Calculations on an unsupported 6-cation-layer ZrO2 (010) slab cleaved from the monoclinic P21/c phase (with 3 H2O taken up on each face per 27 Å² cell) with HSE06 on r2SCAN+rVV10 geometries (remark: this method missed its lab check; some molecules are loosely bound and turn easily; sensitive to the arrangement of H; the k-mesh can miss a band edge) yield a mean bulk-based ionization potential (IP) of the top and bottom surfaces of 6.53 eV.

Calculations on an unsupported (110) thin film of polar orthorhombic HfO2 (space group Pmn21) with a thickness of 4 metal-atom layers (indexed on a 3.4 × 5.1 × 3.8 Å cell, bare) with HSE06 on r2SCAN+rVV10 geometries (remark: not checked against measurements; the k-mesh can miss a band edge) yield an average ionization potential of the two surfaces of 7.53 eV, an EA (average of both surfaces) of 2.34 eV and a calculated band gap (counting any surface states) of 5.19 eV.

With r2SCAN+rVV10, we obtain for a free-standing (110) film of 10 cation layers cut from zinc blende (F-43m) ZnO (indexed on a 4.5 × 4.5 × 4.5 Å cell, bare) (remark: not checked against measurements; the k-mesh can miss a band edge) an average ionization potential of the two surfaces of 6.12 eV, an EA (average of both surfaces) of 4.82 eV and a calculated band gap (counting any surface states) of 1.30 eV.

Calculations on a freestanding (210)-oriented film of rocksalt MgO (Fm-3m, 9 cation layers thick) (bare) with HSE06 on r2SCAN+rVV10 geometries (remark: not checked against measurements; the k-mesh can miss a band edge) yield an average ionization potential of the two surfaces of 6.22 eV, an EA (average of both surfaces) of 1.61 eV and a calculated band gap (counting any surface states) of 4.61 eV.

Calculations on a vacuum-separated Hf0.5Zr0.5O2 (001) slab containing 6 cation planes and constructed from the non-centrosymmetric orthorhombic structure (space group Pca2_1) (polar axis c, Hf and Zr in alternate planes, with 1 × (O replaced by NH) on each face per 26 Å² cell, faces named by its polarization as cut) with r2SCAN+rVV10 (remark: not checked against measurements; the film left that phase as it relaxed, and what it became depends on the search; sensitive to the arrangement of H; the k-mesh can miss a band edge) yield an ionization energy (IE) of the surface toward which the polarization points of 5.80 eV, an IP on the negative side of the polarization of 5.48 eV, an EA (positive polar face) of 2.56 eV, an electron affinity of the negative polar surface of 2.24 eV and a calculated band gap (counting any surface states) of 3.24 eV.

With r2SCAN+rVV10, we obtain for a free-standing (100) film of 6 cation layers cut from β (C2/m) Ga2O3 (indexed on a 12.2 × 3.0 × 5.8 Å cell, 2×1 cell, with 4 HF taken up on each face per 35 Å² cell) (remark: not checked against measurements; some molecules are loosely bound and turn easily; sensitive to the arrangement of H; the k-mesh can miss a band edge) an average ionization potential of the two surfaces of 8.32 eV, an EA (average of both surfaces) of 5.19 eV and a calculated band gap (counting any surface states) of 3.13 eV.

With r2SCAN+rVV10, we obtain for a freestanding (100)-oriented film of rocksalt MgO (Fm-3m, 7 cation layers thick) (3×3 cell, bare, doped with 1 Ca for Mg per 79 Å² cell, dopants in the middle layers) (remark: not checked against measurements; the k-mesh can miss a band edge) an average ionization potential of the two surfaces of 5.47 eV, an EA (average of both surfaces) of 1.21 eV and a calculated band gap (counting any surface states) of 4.27 eV.

Calculations on a free-standing (100)-cut slab of Pbca TiO2 (brookite) containing 6 layers of metal atoms (indexed on a 9.2 × 5.4 × 5.1 Å cell, with 3 HF taken up on each face per 28 Å² cell) with HSE06 on r2SCAN+rVV10 geometries (remark: this method missed its lab check; some molecules are loosely bound and turn easily; sensitive to the arrangement of H; the k-mesh can miss a band edge) yield a mean bulk-based ionization potential (IP) of the top and bottom surfaces of 8.84 eV.

With r2SCAN+rVV10, we obtain for a free-standing (11-20) film of 10 cation layers cut from wurtzite (P63mc) AlN (with 1 HF taken up on each face per 27 Å² cell) (remark: not checked against measurements; sensitive to the arrangement of H; the k-mesh can miss a band edge) an average ionization potential of the two surfaces of 6.87 eV, an EA (average of both surfaces) of 3.26 eV and a calculated band gap (counting any surface states) of 3.60 eV.

With one-shot HSE06 on r2SCAN+rVV10 orbitals and geometries, we obtain for free-standing GeO2 in the rutile structure (P42/mnm, (100) slab, thickness = 5 cation layers) (bare) (remark: not checked against measurements; the k-mesh can miss a band edge) an average ionization potential of the two surfaces of 9.69 eV, an EA (average of both surfaces) of 5.64 eV and a calculated band gap (counting any surface states) of 4.05 eV.

With r2SCAN+rVV10, we obtain for a vacuum-separated HfO2 (001) slab containing 6 cation planes and constructed from the non-centrosymmetric orthorhombic structure (space group Pca2_1) (polar axis c, 1×2 cell, with 2 × (OH⁻ added on the positive face and H⁺ added on the negative face), doped with 1 Be for Hf and 1 O vacancy per 52 Å² cell, dopants in the middle layers) (remark: not checked against measurements; the doped film is only metastable; sensitive to the arrangement of H; the k-mesh can miss a band edge) an ionization energy (IE) of the surface toward which the polarization points of 6.86 eV, an IP on the negative side of the polarization of 5.28 eV, an EA (positive polar face) of 3.26 eV, an electron affinity of the negative polar surface of 1.69 eV and a calculated band gap (counting any surface states) of 3.60 eV.

Calculations on free-standing SnO2 in the rutile structure (P42/mnm, (101) slab, thickness = 6 cation layers) (at -2% biaxial strain, bare) with r2SCAN+rVV10 (remark: not checked against measurements; the k-mesh can miss a band edge) yield an average ionization potential of the two surfaces of 7.66 eV, an EA (average of both surfaces) of 6.05 eV and a calculated band gap (counting any surface states) of 1.61 eV.

Calculations on a vacuum-separated ZrO2 (001) slab containing 6 cation planes and constructed from the non-centrosymmetric orthorhombic structure (space group Pca2_1) (polar axis c, 1×2 cell, with 2 × (OH⁻ added on the positive face and H⁺ added on the negative face), doped with 1 Ti for Zr per 53 Å² cell, dopants in the outermost cation layer at the polarization's negative face) with one-shot HSE06 on r2SCAN+rVV10 orbitals and geometries (remark: not checked against measurements; sensitive to the arrangement of H; the k-mesh can miss a band edge) yield an ionization energy (IE) of the surface toward which the polarization points of 7.56 eV, an IP on the negative side of the polarization of 6.67 eV, an EA (positive polar face) of 2.22 eV, an electron affinity of the negative polar surface of 1.33 eV and a calculated band gap (counting any surface states) of 5.34 eV.